Crystal & Space group & Case & Theory & Result \\
\hline
CO$_2$ & No. 166 & P = 3 GPa & QSGW & computed smallest direct gap 13.19 eV \\
Cd$_2$AgSc & No. 225 & under biaxial strain of +1.6% in the (111) plane & HSEsol & computed band gap 0.00 eV \\